RPBE predicts that a (010)-oriented surface of orthorhombic Ba₂Pt₃ (Cmce) has an energy of hydrogen adsorption with the revised Perdew–Burke–Ernzerhof (RPBE) functional of -0.275 eV, an energy of adsorption of CO (GGA-RPBE) of -1.45 eV and a relative adsorption energy E_ad(H) − E_ad(CO) at the RPBE level of 1.17 eV.
HSE06 predicts that wurtz-stannite Cu₂MgSiSe₄ has a valence-band N_v*K* at the HSE06 level of 1.2, a smallest principal hole effective mass (HSE06) of 0.36 m₀, a maximum effective mass of holes over all directions with the HSE06 hybrid functional of 1.67 m₀, a minimum vertical separation between the two highest valence bands near the VBM (HSE06) of 0.10 eV, an assured N_v*K* for holes (HSE06) of 1.2 and an assured m*_DOS,h (HSE06) of 0.82 m₀.
r²SCAN gives a (001)-oriented surface of orthorhombic NiGaAlO₄ (Imma) a surface formation energy of 1.79 J/m^2.
r²SCAN gives a (110)-oriented surface of cubic La₃Au₃Sb₄ (I-43d) an IP of 4.60 eV.
r²SCAN predicts that BiMn2O6 (P-31m) has a magnetization M of 0.00 μ_B/atom.
RPBE gives a (100)-oriented surface of perovskite SrIrO₃ (Pnma) an energy of oxygen adsorption with the revised Perdew–Burke–Ernzerhof (RPBE) functional of 1.403 eV.
HSE06 predicts that Cd2SeS (P3m1) has a computed E_g^dir of 1.73 eV.
r²SCAN gives the (100) surface of Mg17Al12 (I-43m) a surface formation energy of 0.79 J/m^2.